Computed values

HSE run on Sc4Zr2ZnGaC2 (space group I4/mmm) finished: volume per atom = 18 Å³ per atom
SevenNet-l3i5 (machine-learned potential) run on TaPtRhZn (space group I-4m2) finished: volume per atom = 15 Å³ per atom
HSE run on GaB2NSb2 (space group P3m1), on the lattice of GaB2NAs2 finished: density of electronic states g(E) within roughly 0.2 eV on either side of the Fermi level = 0.034 states/eV per atom
DFT-LDA run on MnPb2 (space group I4/mcm), sheared by +1.5% between the [110] and [001] axes finished: density of electronic states g(E) within roughly 0.2 eV on either side of the Fermi level = 0.691 states/eV per atom, max. atomic spin moment ms = 3.588 μB
PET-OMat-S (machine-learned potential) run on Al5N2Sb3 (space group Imm2) finished: volume per atom = 20 Å³ per atom
PET-OMAD-S (machine-learned potential) run on LuY4 (space group I4/m) finished: volume per atom = 30 Å³ per atom
GFN1-xTB (tight binding) run on Pb2SeTe (space group R-3m), biaxially strained by +3% in the (0001) plane (remark: without LO-TO splitting) finished: ω_max(Γ) = 178 cm^-1
HISS run on V4Mn2Ir5Ru (space group I4/mmm) finished: total magnetic moment per atom = 1.3 μB/atom
GGA-PBEsol run on NbMoCu6 (space group P4/mmm), fixed NbMoAl6 cell finished: total magnetic moment per atom = 0.2 μB/atom
r²SCAN run on ZrPdAgSn (space group F-43m) finished: crystallographic density Dx = 9.436 g/cm3, average nearest-neighbor distance ⟨dNN⟩ = 2.894 Å, lattice parameter along the a axis = 6.684 Å, avg. NN distance at the Ag site (8 neighbors) = 2.894 Å
HSE06+D3(BJ) run on HfPt2SSe5 (space group P3m1) finished: calculated min. direct gap = 1.399 eV
GGA-PBEsol run on SrAl2Y (space group Fm-3m) (remark: doubtful: two programs disagree under PBEsol) finished: electron-phonon mass enhancement parameter λ = 0.468